α-cristobalite SiO2(101) with 4.9 single silanols per nm², reaction O-H* + ZrCp(NMe2)3 → O-Zr(NMe2)3* + CpH (first ligand exchange), 1.63 nm² cell
functional: HSE06-D3(BJ)//r2SCAN+rVV10 with a ωB97M-V cluster correction
remark: not checked against measurements; includes a rearrangement after desorption; other bonds change too
desorption energy of the gaseous product: -0.69 eV